Calculated properties

Formula, Symmetry, Case, Theory, Remark, Substitution energy [eV]
La2Ir3Ga, No. 166, "Pt_Ir, sublattice concentration 1/12", PET-OMat-S (machine-learned potential), -, -0.7
In2HfSiO7, No. 8, "Pb_In, sublattice concentration 1/6", DFT (PBEsol), -, 2.1
Pt4S3Se3Te2, No. 1, "Ga_Pt (next to 5 S and 1 Se), sublattice concentration 1/8", rVV10, -, -0.6
Ba2Pd4Sn3Bi, No. 21, "Pb_Sn (5-fold site), sublattice concentration 1/9", mBEEF, doubtful: it includes the strain energy of another functional's geometry, 0.5
BaMgTe2O7, No. 40, "Sr_Ba, sublattice concentration 1/4", PET-OMat-S (machine-learned potential), -, 0.2
HfTaNi6, No. 187, "Pd_Ni (site 1 of 2), sublattice concentration 1/18", PET-OMat-S (machine-learned potential), -, -0.1
enargite-type Cu3SbS4, -, "Ti_Sb, sublattice concentration 1/4", r2SCAN meta-GGA, -, -3.6
Mg3Cd3Zn2S8, No. 81, "Ag_Mg (site 1 of 2), sublattice concentration 1/6", AM05, doubtful: it includes the strain energy of another functional's geometry, 3.4
BaPd4BiP2, No. 123, "As_Bi, sublattice concentration 1/4", rMS-RPBEl, doubtful: it includes the strain energy of another functional's geometry, -0.2
InAl3PAs3, No. 25, "Mg_In, sublattice concentration 1/4", MACE-MPA-0 (machine-learned potential), -, -0.4
HfNbRh6, No. 187, "Au_Rh (site 2 of 2), sublattice concentration 1/18", DFT-LDA, doubtful: it includes the strain energy of another functional's geometry, 0.3
fluorite-type PtSn2, Fm-3m, "Lu substituting for Sn, 1 in 16", TM, doubtful: it includes the strain energy of another functional's geometry, -1.5
SrRuIr2Ga4, No. 166, "Ba_Sr, sublattice concentration 1/4", SevenNet-0 (machine-learned potential), -, 0.3
Ti2SiMoC4, No. 156, "N_C (next to 1 Si and 3 Ti), sublattice concentration 1/16", SevenNet-l3i5 (machine-learned potential), -, -3.0
ZrCuGe, No. 139, "In_Ge, sublattice concentration 1/10", PET-MAD-S 1.6 (machine-learned potential), -, 1.4
tetragonal cesium superoxide, -, "K_Cs, sublattice concentration 1/8", MACE-MPA-0 (machine-learned potential), -, 0.1